First-principles data

With PBEsol, we obtain for Mg₅ZnO₆ (No. 157) (+3% biaxial strain in the (10-10) plane) (remark: doubtful) a harmonic mean of the directional hole effective masses of 1.267 m_e.
With r²SCAN+rVV10, we obtain for ordered WSe₁.₂₅Te₀.₇₅ (No. 8) (remark: doubtful) a harmonic mean of the directional hole effective masses of 0.996 m_e.
Calculations on LiAgCO₃ (No. 9) with PBE+D3(BJ) (remark: doubtful) yield a harmonic mean of the directional hole effective masses of 2.048 m_e.
With revPBE, we obtain for PbSrTi₂O₆ (No. 121) (on the lattice of PbSrSn2O6) (remark: doubtful) a harmonic mean of the directional hole effective masses of 1.675 m_e.
With LDA, we obtain for LiNbO2 (P63/mmc) (-1.2% uniaxial strain along [0001]) a harmonic mean of the directional hole effective masses of 0.602 m_e.
Calculations on CsCu₂Br₃ (No. 63) with PBE+D3(BJ) yield a harmonic mean of the directional hole effective masses of 1.937 m_e.
Calculations on ordered Hg₀.₅Zn₀.₅SnO₃ (No. 146) with PBE (remark: doubtful) yield a harmonic mean of the directional hole effective masses of 2.809 m_e.
With LDA, we obtain for ilmenite-type ZnSnO3 (R-3) (+2% biaxial strain in the (0001) plane) a harmonic mean of the directional hole effective masses of 3.017 m_e.